[TPSS] GaZnScCa (F-43m): DOS near E_F (about ±0.2 eV) = 0.521 states/eV per atom, average band velocity magnitude at E_F = 4.277 10⁵ m/s